Calculated properties

Formula  Space group  System  Functional  Remark  Result
amorphous SiO2 with 4.1 OH/nm²  -  chlorotrimethylsilane adsorbed, A = 1.45 nm², P = 10 Pa  transition-state theory on r2SCAN+rVV10  not checked against measurements; one patch of a glass that a learned potential made; the slab has a lower form  lg θeq for molecular adsorption at 250 °C, with no reactions considered -4.9
glassy InGaZnO4  -  O atom (bonded to 2 Ga and 1 Zn; 2.82 Å from the defect) at an O vacancy holding one H (charge +1; as H on metal; the missing O was bonded to 2 Ga and 1 Zn; nearest metals Ga at 1.9 Å, Zn at 2.4 Å, Ga at 2.9 Å, Ga at 3.0 Å and In at 3.5 Å)  HSE06 on r2SCAN geometries  such values missed their lab check; a learned potential made the glass  ¹⁷O quadrupolar coupling constant C_Q 5.93 MHz
β-Si3N4  -  substitutional O impurity at the N site, charge -2, spin 1/2, on the N site with 3 Si at a mean 1.74 Å, about C1 symmetry, nucleus: Si with 1 O at 1.68 Å and 3 N at 1.79 to 1.83 Å, 2.92 Å from the atom with the most spin  HSE06  this charge is never the stable one  integrated spin magnetization in the atom's Voronoi volume 0.172 electrons; PAW-sphere s spin population of the atom 0.033 electrons; atomic p spin population ρp (PAW sphere) 0.049 electrons; integrated d spin density inside the atomic PAW sphere 0.013 electrons
Al/Ni-terminated NiAl(110) with adsorbed BBB  -  -  RPBE//rev-vdW-DF2  the same calculation in rev-vdW-DF2 missed its lab check  formation energy with BH3(g) and H2(g) as reference states -0.61 eV
hydroxylated m-HfO2(-111) (2.3 terminal OH nm⁻², 2.3 bridging OH nm⁻²)  -  reaction O-Hf(NEt2)3* + H2O → O-Hf(NEt2)2(OH)* + HNEt2 (co-reactant's ligand exchange; following O-H* + Hf(NEt2)4 → O-Hf(NEt2)3* + HNEt2; the grafted Hf is bonded to two O of the surface), 1.31 nm² supercell  rev-vdW-DF2//r2SCAN+rVV10  r2SCAN+rVV10 missed its lab check on barriers; a higher saddle may lie on the way; the barrier may be largely the molecule's release from another site  surface reaction barrier from the adsorbed reactant, E_act 1.60 eV; apparent barrier referenced to separated reactants 0.46 eV; reverse activation energy from the adsorbed products 0.85 eV
N solute at the Σ17 (530)[001] symmetrical tilt GB in bcc Mo  -  solute at its minimum-energy site, area per solute 0.87 nm²  r2SCAN  -  nearest Mo neighbor distance of the N solute 2.02 Å; Bader charge of the N solute -1.53 e; nitrogen solute atomic volume from Voronoi analysis 9.9 Å^3
pristine Ir(111)  -  N atom (bonded to H, C and N) of intact adsorbed benzotriazole, coverage 0.98 × 10¹⁴ cm⁻²  r2SCAN ΔSCF on r2SCAN+rVV10 geometries  its lab check passed, but had no case like this  N 1s core-electron binding energy (CEBE) from EF on a scale anchored to one measured line 399.56 eV
Al  Fm-3m  isotropic in-plane tensile strain, (111) orientation, out-of-plane lattice spacing optimized  PBEsol  -  true stress averaged over the two in-plane directions at ε_biax = 12% 6.87 GPa; true stress averaged over the two in-plane directions at ε_biax = 14% 6.64 GPa
bare Ru(0001)  -  reaction Ru(chd)(CO)3 → Ru(chd)(CO)2* + CO* (Ru(chd)(CO)3 = tricarbonyl(1,3-cyclohexadiene)ruthenium) at a full inhibitor layer of ethanol (bound by EtOH → C2H5O* + ½ H2; 5.7 per nm²), less one molecule per cell,, 1.57 nm² cell  optB88-vdW//r2SCAN+rVV10  not checked against measurements; the inhibitors move aside, over an unknown barrier; the top may be a constrained point on the way into the layer  transition-state energy referenced to the reactants at infinite separation 0.40 eV; transition-state destabilization by the inhibitor (positive if raised), inhibited minus uninhibited surface at their respective best sites 3.63 eV
Cl-terminated Si(100)-(2×1) (one Cl per dimer atom)  -  O atom (in C2HF3O2; bonded to C, and to Si of the surface) of reacted CF3COOH (inserted into a surface Si-Si bond), coverage 0.85 × 10¹⁴ cm⁻²  r2SCAN ΔSCF on r2SCAN+rVV10 geometries  other products may be lower  binding energy Eb of the oxygen 1s level with respect to the vacuum level of the surface without adsorbates (calibrated to one measured line) 537.62 eV
pyrrole adsorbed on hydroxylated α-Al2O3(0001), with 15.3 bridging OH per nm²  -  adsorbed without dissociation, 0.73/nm²  r2SCAN+rVV10  -  length of the shortest N-H···O H-bond, measured from the adsorbate H atom to the acceptor 1.79 Å; maximum adsorption-induced N–H bond length change 0.024 Å
two-atom system of uncharged Tc and Sn in free space  -  ΔE = E_pair − ΣE_atom, lowest electronic state identified  scalar-relativistic Hartree-Fock  not checked against measurements  E_int at R = 0.8 Å 606.7 eV; E_int at R = 0.9 Å 376.8 eV; E_int at R = 1 Å 245.0 eV; E_int at R = 1.1 Å 163.7 eV; E_int at R = 1.2 Å 110.6 eV; E_int at R = 1.3 Å 75.38 eV
amorphous Ga2O3  -  O atom (bonded to 4 Ga; 3.14 Å from the defect) at an O vacancy holding one H (charge +1; as H on metal; the missing O was bonded to 3 Ga; nearest metals Ga at 1.9 Å, Ga at 2.2 Å, Ga at 2.3 Å, Ga at 3.3 Å and Ga at 3.7 Å)  LAK on r2SCAN geometries  such values missed their lab check; a learned potential made the glass  ¹⁷O quadrupolar coupling constant C_Q 2.19 MHz
Gd-doped wurtzite Ga0.75Sc0.25N with Gd on 4.17% of cation sites  -  zero external stress, random alloy modelled by one Ga34Sc12Gd2N48 SQS, no domain walls  r2SCAN+rVV10  not checked against measurements  stiffness matrix element C11 285 GPa; stiffness matrix element C12 141 GPa; stiffness matrix element C13 121 GPa; stiffness matrix element C33 248 GPa; stiffness matrix element C44 76 GPa
ZB GaAs  -  substitutional Si impurity at the Ga site paired with an As monovacancy, charge state 0  r2SCAN  the vacancy's electrons may be shared out unevenly  average partial charge from Bader analysis of 2 gallium atoms 2.6 Å away from the defect center 0.48 e; average partial charge from Bader analysis of 3 arsenic atoms 3.1 Å away from the defect center -0.74 e; net Bader charge of one gallium atom located 3.3 Å from the centre of the defect 0.61 e; average partial charge from Bader analysis of 2 arsenic atoms 3.9 Å away from the defect center -0.64 e; average partial charge from Bader analysis of 4 arsenic atoms 4.1 Å away from the defect center -0.66 e; average partial charge from Bader analysis of 2 gallium atoms 4.1 Å away from the defect center 0.66 e
WF6(ads) on clean W(110)  -  adsorbed without dissociation, 0.88/nm²  r2SCAN+rVV10  at best metastable, as a reacted form is lower in r2SCAN+rVV10  shortest F(adsorbate)-W(surface) bond length 2.10 Å; maximum adsorption-induced W–F bond length change 0.216 Å